Calculated properties

HSE06 gives Ga_S point defect in suspended monolayer 2H-WS2 (remark: a lower bound, as the guest's own compounds aren't counted; not checked against measurements) a zero-charge defect formation energy, tungsten-rich growth conditions, solid Ga as reference phase of 2.33 eV and a zero-charge defect formation energy, sulfur-rich growth conditions, solid Ga as reference phase of 3.70 eV.

r2SCAN+rVV10 predicts that a vacancy of Mo beside O on S's site in free-standing monolayer 2H-MoS2 (remark: not checked against measurements) has a formation energy when neutral (from O2 gas, bcc Mo and α-S) of 5.80 eV.

r2SCAN+rVV10 gives an Mn atom at an interstitial site inside a suspended 2H-WSe2 monolayer (remark: the same atoms are lower as another defect; not checked against measurements) an E_form of the neutral defect relative to bulk α-Mn of 3.40 eV.